Calculated properties

At the DFT-r2SCAN level, the (100) surface of MgCd2Hg2S5 (space group I-4m2) (8.3 Å film) shows a VBM depth below vacuum of 6.10 eV. According to DFT-PBEsol, the (11-20) surface of TiTa2Mo6 (space group P-31m) (7.7 Å film) has a surface energy σ of 3.21 J/m². According to PET-MAD-S 1.6 (machine-learned potential), Se substituting for C in Ti2GaC MAX phase (space group P63/mmc) (1 in 8) has a substitution energy of 2.21 eV. According to HSE03, orthorhombic YRu$_2$CP (space group No. 63) has a computed E$_g$ of 0.00 eV. According to HISS, the (11-20) surface of ScHfN (space group P3m1) (8.0 Å film) has a computed E$_g$ of 0.00 eV. According to DFT-HSE06, Na substituting for Sn in A15 Mo3Sn (space group Pm-3n) (1 in 8) has an electronic density of states near the Fermi level (within about 0.4 eV) of 0.448 states/eV per atom. At the DFT-r2SCAN level, the (100) surface of Ti3MoIr2 (space group Cmmm) (6.5 Å film) shows a surface energy σ of 2.61 J/m². At the DFT-HSE06 level, a neutral Ge interstitial in MgVGe (space group P4/nmm) (24-atom cell) shows an electronic density of states near the Fermi level (within about 0.4 eV) of 0.207 states/eV per atom. At the SOGGA level, tetragonal Ru$_{12}$AlGa$_2$ (space group No. 87) shows an E$_f$ of 0.00 eV per atom. According to rMS-RPBEl, a (101)-oriented tetragonal BaMg surface (space group No. 123) (thickness t = 12.1 Å) has a computed E$_g$ of 0.00 eV. According to DFT-PBEsol, a (10$\bar{1}$0)-oriented trigonal Sc$_2$Ir$_3$Ga surface (space group No. 164) (thickness t = 3.8 Å) has a vacuum work function of 3.15 eV. According to DFT-HSE06, a neutral silver monovacancy in orthorhombic Cs$_4$Ag$_2$PBi (space group No. 38) (cell size N$_{atoms}$ = 32) has a computed energy gap between occupied and unoccupied states of 0.000 eV. According to DFT-HSE06, a lead dopant on an indium site in rhombohedral InGa$_3$PAs$_3$ (space group No. 160) (site fraction 1/4) has a computed energy gap between occupied and unoccupied states of 0.000 eV. According to r2SCAN+rVV10, a sheet of alpha-SnSe (space group Pnma) (1 layer) has a mean nearest-neighbour (NN) spacing of 2.696 angstrom, a height difference Δz between the highest and lowest atoms of 2.909 angstrom, a unit-cell parameter a of 4.185 angstrom and a lattice parameter b of 4.463 angstrom. According to DFT-HSE06, a neutral germanium monovacancy in tetragonal Na$_2$TiGeO$_5$ (space group No. 129) (cell size N$_{atoms}$ = 36) has an average displacement of first-nearest-neighbor atoms away from the defect site of -0.265 angstrom and a max. displacement of host atoms of 0.432 angstrom. According to HSEsol, tetragonal MgMo$_2$Si$_2$ (space group No. 127) has a computed E$_g$ of 0.00 eV. At the DFT-PBEsol level, a neutral platinum monovacancy (site 1 of 7) in monoclinic Pt$_{11}$In$_5$ (space group No. 10) (32-atom supercell, Pt-rich conditions) shows a defect formation energy of 1.41 eV. According to WC, orthorhombic ordered Mo$_{0.25}$W$_{0.75}$Pt (space group No. 42) has an electronic density of states near the Fermi level (within about 0.4 eV) of 0.638 states/eV per atom. According to DFT-HSE06, a (001) film of MgZr (about 10 Å thick ({100} on the underlying cubic axes)) has an electronic density of states near the Fermi level (within about 0.2 eV) of 0.973 states/eV per atom. According to MACE-MPA-0 (machine-learned potential), a (110)-oriented cubic TiAu$_2$Al surface (space group No. 225) (thickness t = 4.5 Å) has a surface energy σ of 1.00 J/m². At the DFT-HSE06 level, monoclinic MgHgZn$_2$TeSe$_3$ (space group No. 8) shows an average volume per atom of 26.8 Å3/atom. At the DFT-r2SCAN level, tetragonal Rb$_2$CuAuI$_6$ (space group No. 139) shows an E$_f$ of -0.93 eV per atom. At the PET-OMAD-S (machine-learned potential) level, HfZr2Rh3 (space group Immm) shows an average volume per atom of 17.5 Å3/atom. At the DFT-PBEsol level, hexagonal HfMn$_2$ (space group No. 194) shows a unit-cell parameter a of 4.832 angstrom, a length of lattice vector c of 8.025 angstrom, a density of 11.80 g cm⁻³, a mean nearest-neighbour (NN) spacing of 2.533 angstrom and a closest atom–atom distance of 2.354 angstrom. When it is measured, a = 5.007, c = 8.237 Å (MgZn2 type (C14)).